amorphous ternary oxide containing indium and gallium in a mole ratio of 1 to 1, O atom (of a hydroxyl; neighbours Ga at 1.88 Å (which has 4 O), In at 2.12 Å (6 O); H at 0.994 Å; 0.99 Å from the defect) at interstitial H (charge +1; as a hydroxyl; nearest metals Ga at 2.5 Å, In at 2.7 Å, In at 2.7 Å, Ga at 2.8 Å and In at 3.1 Å) by HSE06 ΔSCF on r²SCAN geometries (remark: a learned potential made the glass; without the cell's charged background, about 0.2 eV higher per unit of positive charge) -> core-level O 1s binding-energy shift (relative to its element's mean in the defect-free film) 0.91 eV
near-interface Si dangling bond with three Si back-bonds at Al2O3/Si(001), 0.5 Å into the Si from interface 2, the lower (001) face of Si against Al2O3, total charge 0, reaction: among the atoms of Si-Cl + H2O, a step that breaks Si-Cl, Al-O and O-H and forms Si-O, Al-Cl and O-H by r²SCAN + transition-state theory with a kT/h prefactor (remark: one path at one site in one model; a more direct path may be much lower; not checked against measurements) -> log10 of the zero-point-corrected forward rate per second (at 125 °C) 6.8, log10 of the zero-point-corrected forward rate per second (at 400 °C) 9.5
Zn substituting for Ir at the Σ3 (111)[1-10] symmetric tilt grain boundary in CsCl-type IrAl, one solute atom per 0.62 nm² by DFT-r2SCAN (remark: not checked against measurements) -> segregation energy from a substitutional site in bulk IrAl (negative if bound) (most stable site) -1.21 eV
reaction Co(tmeda)* → Co(CH3N(CH2)CH2CH2N(CH3)CH3)* + H* on Co/Si-terminated CoSi2(110), tmeda: tetramethylethylenediamine by optB88-vdW//rev-vdW-DF2 (remark: this method puts whole depositions too far uphill) -> reaction energy (each species adsorbed separately) 0.06 eV
Ge dangling bond (backed by two Si and one Ge) with added OH near the interface of SiO2 on relaxed Si0.75Ge0.25(001), 0.9 angstroms inside the Si0.75Ge0.25 from interface 1 by DFT-HSE06 (remark: one site in one model; the site was built around H, so may be tight; a lower structure may be missing; the passivant also bonds to other atoms; its rebonding leaves an atom further out short of a bond; not checked against measurements) -> binding energy (positive if bound) relative to a free OH radical (charge +1 before and after) 3.69 eV
Ge vacancy near the Al2O3/Ge(001) interface, Ge region, 3.3 Å from its upper (001) boundary with Al2O3 (interface no. 1), 4 Ge in the site's first coordination shell by DFT-HSE06 (remark: one site in one model) -> net spin moment (charge state -2) 0.00 μB, shortest distance across the vacancy, Ge-Ge (charge state -2) 3.11 Å
surface step [CH3][N]1[Si]2[N]([CH3])[C]12[CH3]* → cyclo[C(CH3)N(CH3)SiN(CH3)]* on Ni(111) by harmonic transition-state theory on RPBE//rev-vdW-DF2 (remark: an earlier saddle may be higher; further bonds break past the saddle) -> log10 of the forward rate constant in s⁻¹ (200 °C) -9.7, log10 of the forward rate constant in s⁻¹ (300 °C) -6.4, log10 of the forward rate constant in s⁻¹ (400 °C) -4.0, log10 of the backward rate constant in s⁻¹ (300 °C) 9.2
bare p(2x2) Ge(100) slab with buckled Ge–Ge dimers, band of the skeletal bend at N bonded to two C and Ge (mixed with the skeletal bend at Ge bonded to three Ge and N; one mode per cell) at the reacting site after the step Hf(NEtMe)4 → Hf(NEtMe)3* + NEtMe*, lateral cell size 1.3 nm² by rev-vdW-DF2 (remark: the product may have lower forms) -> harmonic wavenumber 394 cm-1